monoclinic HfO2, pair made of Ba substituting for Hf and N substituting for O, charge +2, at a 3-fold site of O, C1 symmetry, local vibrational mode: the 2nd highest of 2, an asymmetric O-N-O stretch
functional: r²SCAN
remark: its lab check passed, but had no case like this
isotope shift of the harmonic wavenumber (¹⁵N in place of ¹⁴N at the defect's N): -14.4 cm-1
isotope shift of the harmonic wavenumber (¹⁸O in place of ¹⁶O at an O 1.39 Å from the defect's N): -14.2 cm-1

Si, substitutional O impurity, charge -1, C2v symmetry, local vibrational mode: the 2nd highest of 2, mostly of atoms other than the defect's O
functional: r²SCAN
isotope shift of the harmonic wavenumber (¹⁸O in place of ¹⁶O at the defect's O): -2.3 cm-1

α-quartz SiO2 (P3221), C on Si's site next to interstitial Li, charge +1, C2 symmetry, local vibrational mode: the 2nd highest of 3, in a phonon gap
functional: r²SCAN
remark: its lab check passed, but had no case like this
isotope shift of the harmonic wavenumber (¹³C in place of ¹²C at the defect's C): -8.0 cm-1

4H-SiC, pair made of a N interstitial defect and an O interstitial defect, 4H polytype, charge +1, Cs symmetry, local vibrational mode: the 2nd highest of 5 found about its light atoms
functional: r²SCAN
isotope shift of the harmonic wavenumber (¹⁵N in place of ¹⁴N at the defect's N): -6.7 cm-1
isotope shift of the harmonic wavenumber (¹⁸O in place of ¹⁶O at the defect's O): -13.2 cm-1
isotope shift of the harmonic wavenumber (¹³C in place of ¹²C at a C 1.45 Å from the defect's O): -17.7 cm-1